Computed values

At the HSE06 level, Cs2Rb3KAt6 [Cm] shows an energy of mixing from CsK2At3 and CsRb2At3 in the P-3m1 structure of 0.870 meV/atom.